formula; symmetry; theory; result
RhNi3Zn4; P4/mmm; r2SCAN meta-GGA; bulk modulus B0 177 GPa
BNbO₄; F4̄3m; PBEsol+DMFT; "largest screened d-shell local moment in the paramagnetic phase 0.000 μ_B; largest unscreened (instantaneous) d-shell local moment 1.413 μ_B"